First-principles data

## amorphous InGaZnO4 (cooled at 3 K/ps), O atom (bonded to 1 Ga and 2 Zn; 1.76 Å from the defect) at interstitial H (charge -1; as a hydroxyl; nearest metals Zn at 2.2 Å, In at 2.6 Å, Ga at 2.6 Å, In at 2.7 Å and In at 2.8 Å)
DFT-r2SCAN results
remark: not checked against measurements; a learned potential made the glass; metals trap two of the electrons, and in HSE06 such forms are almost never as stable as charge +1; includes a lasting rearrangement of the glass; without the cell's charged background, about 0.2 eV higher per unit of positive charge; with the core hole its sign may differ
initial-state O 1s binding-energy shift (relative to its element's mean in the defect-free film): -0.01 eV
initial-state O 1s binding-energy shift (relative to the same atom without the defect): 0.28 eV